According to DFT-r2SCAN, Cl diffusion along the Σ3 (110) twist grain boundary in bcc Mo (remark: this method missed its lab check) has an E_m(Cl_Mo–V_Mo) along [1-12] of 1.98 eV, an E_m(Cl_Mo–V_Mo) along [1-1-1] of 1.65 eV, a barrier to chlorine migration by an interstitial or interstitialcy mechanism along [1-12] of 1.24 eV and a barrier to chlorine migration by an interstitial or interstitialcy mechanism along [1-1-1] of 1.27 eV.